Calculated properties

bare Al(111), O atom (bonded to Ru) of intact adsorbed RuO4, coverage 0.91 per nm²; r2SCAN ΔSCF on r2SCAN+rVV10 geometries (remark: not checked against measurements; at best metastable, as a reacted form is lower); O 1s BE shift, initial-state part (adsorbate-free surface WF added, reference: O bonded to Ru in gas-phase RuO₄) -2.30 eV
Rh (space group Fm-3m), solute W on the (111) surface, unreconstructed, with the B step (close-packed, with a triangular microfacet), on the vicinal (332) surface with terraces 12.3 Å wide, one W per 8.0 Å of step, with W in place of a top-layer Rh atom in the terrace's middle; PBEsol; vertical distance above the unrelaxed terrace plane -0.10 Å; d_min(W-Rh) 2.56 Å
amorphous In₂O₃ (a-In₂O₃), In atom (bonded to 6 O; 2.74 Å from the defect) at interstitial H (charge -1; as a hydroxyl; nearest metals In at 2.6 Å, In at 2.7 Å, In at 2.7 Å, In at 2.9 Å and In at 2.9 Å); LAK on r2SCAN geometries (remark: such values missed their lab check, which had only other elements; a learned potential made the glass; metals trap two of the electrons, and in HSE06 such forms are almost never as stable as charge +1; includes a lasting rearrangement of the glass; the sign means little, as η is near 1); ¹¹⁵In NMR quadrupolar coupling parameter C_Q -86 MHz
gaseous MoF5(NiPr2), name: (diisopropylamido)pentafluoromolybdenum; G0W0@ωB97X-D3(BJ)//ωB97X-D3(BJ) (remark: not checked against measurements); binding energy of occupied level 1, counted from the highest, with levels of like energy grouped 10.3 eV; binding energy of occupied level 2, counted from the highest, with levels of like energy grouped 12.0 eV; binding energy of occupied level 3, counted from the highest, with levels of like energy grouped 12.9 eV; binding energy of occupied level 4, counted from the highest, with levels of like energy grouped 13.5 eV; binding energy of occupied level 5, counted from the highest, with levels of like energy grouped 13.5 eV; binding energy of occupied level 6, counted from the highest, with levels of like energy grouped 13.5 eV